Simulation summary

Calculations on bismuth substituting for zirconium (BiZr) (site 2 of 2) in Zr3SiO8 (Cmmm, no. 65) (1 in 6) with PBEsol yield a substitutional energy of 7.5 eV.

With revPBE+D3(BJ), we obtain for lead substituting for antimony (PbSb) in Sb2Te3 (R-3m, no. 166) (under -1% of biaxial strain in the (0001) plane, 1 in 14) (remark: doubtful: it includes the strain energy of another functional's geometry) a substitutional energy of -0.3 eV.

With PBEsol, we obtain for carbon substituting for germanium (CGe) (site 1 of 2) in ordered GeS0.5Te0.5 (Cm, no. 8) (1 in 18) a substitutional energy of 4.2 eV.

With PET-OMAD-S (machine-learned potential), we obtain for copper substituting for lithium (CuLi) in NaLiHg (P-6m2, no. 187) (1 in 12) a substitutional energy of 0.6 eV.

With MACE-MPA-0 (machine-learned potential), we obtain for tantalum substituting for titanium (TaTi) (site 1 of 2) in ordered Zr0.25Ti0.75O2 (C222, no. 21) (1 in 9) a substitutional energy of 0.3 eV.

Calculations on tin substituting for indium (SnIn) in ordered In0.5Ga0.5As0.5Sb0.5 (R3m, no. 160) (1 in 7) with PET-MAD-S 1.6 (machine-learned potential) yield a substitutional energy of 0.4 eV.

Calculations on phosphorus substituting for sulfur (PS) in ZnS (R3m, no. 160) (under -1% of biaxial strain in the (111) plane, 1 in 16) with PBE+D3(BJ) (remark: doubtful: it includes the strain energy of another functional's geometry) yield a substitutional energy of 2.6 eV.

With PBEsol, we obtain for Sc substituting for Mo in TaMoS2Te2 (P-6m2) (1 in 4) (remark: doubtful: it includes the strain energy of another functional's geometry) a substitutional energy of -1.2 eV.

With RPBE, we obtain for gallium substituting for aluminum (GaAl) in PtCuAl4 (I422, no. 97) (1 in 16) (remark: doubtful: it includes the strain energy of another functional's geometry) a substitutional energy of 0.2 eV.

Calculations on Sb substituting for Cd in alpha-CdSO4 (Pmn21) (1 in 4) with PET-OMat-S (machine-learned potential) yield a substitutional energy of 2.0 eV.

With r²SCAN+D3(BJ), we obtain for oxygen substituting for carbon (OC) (next to 4 Hf and 2 Ta) in HfTa2C3 (I4/mmm, no. 139) (1 in 15) a substitutional energy of -3.3 eV.

With LAK, we obtain for hafnium substituting for niobium (HfNb) in ScSi2NbO8 (I-4m2, no. 119) (1 in 4) (remark: doubtful: it includes the strain energy of another functional's geometry) a substitutional energy of -0.5 eV.

With PBEsol, we obtain for tin substituting for indium (SnIn) in ordered In0.25Ga0.75As (Amm2, no. 38) (1 in 4) (remark: doubtful: it includes the strain energy of another functional's geometry) a substitutional energy of 0.7 eV.

With PBEsol, we obtain for germanium substituting for antimony (GeSb) in ordered Ga0.5Al0.5As0.75Sb0.25 (Pmm2, no. 25) (1 in 4) a substitutional energy of 0.6 eV.

With r2SCAN, we obtain for Ga substituting for Al in RuCuAl (F-43m) (1 in 8) a substitutional energy of 0.3 eV.

With vdW-DF2, we obtain for N substituting for S in ZnGaPS (R3m) (1 in 7) (remark: doubtful: it includes the strain energy of another functional's geometry) a substitutional energy of 2.6 eV.